Crystal	Case	Method	Remark	Stable charge with the Fermi level at the VBM of bixbyite In2O3 [e]	Stable charge with the Fermi level at the CBM of bixbyite In2O3 [e]
O vacancy with 2 N in place of 2 O beside it near the interface of amorphous Al2O3 on bixbyite In2O3(001)	0.1 angstroms inside the Al2O3 (amorphous) from interface 1	HISS	one site in one model; shallow levels aren't counted; includes a wider rearrangement of the stack	3	0.00